DFT results

At the SCAN level, a sheet of SnPb3Te2Se2 (remark: doubtful) shows an EA of 3.3 eV.
At the PET-MAD-S 1.6+D3(BJ) (machine-learned potential) level, GaAl2As2P (Cm) shows a volume of 22 Å³/atom.
At the LAK level, Ag substituting for Mg in MgCr2O4 (I41/amd) (1 in 4) (remark: doubtful) shows a net spin magnetisation per cell of 0.000 μ_B and a maximum spin magnetic moment on a single atom of 2.802 μ_B.
At the DFT-PBE level, a neutral Ge vacancy (site 4 of 5) in ordered Ge0.3125Si0.6875 (Pm) (in the silicon-rich limit, using a cell of 32 atoms) (remark: doubtful: it includes the strain energy of another functional's geometry) shows a defect formation enthalpy ΔH_f of 3.0 eV.
At the DFT-PBEsol level, a neutral Si vacancy in ordered BeGe0.5Si0.5As2 (I-4) (40-atom supercell, elemental reference states) shows a defect formation enthalpy ΔH_f of 3.5 eV.
At the DFT-r2SCAN level, a slab model of the (311) surface of elemental rhodium (thickness ≈ 11 Å, Pt substituted for the outermost Rh) shows a D(E) averaged from about 0.2 eV below to about 0.2 eV above E_F of 1.295 states/eV per atom.
At the r2SCAN+rVV10 level, a sheet of BN (P-6m2) (1 layer) shows an average nearest-neighbor distance ⟨d_NN⟩ of 1.444 Å, a separation of the outermost nuclei along the surface normal of 0.000 Å and a lattice parameter a of 2.501 Å.
At the DFT-PBEsol level, Te at the S position (next to 1 Cd and 3 Zn) in ordered Cd0.5Zn0.5S (P3m1) (substitution level 1/18) shows a substitution energy E_sub of 0.7 eV.